Calculated properties

Formula  Space group  Functional  Computed band gap [eV]
LuScTa2Se8  Cm  hybrid DFT (HSE06)  1.22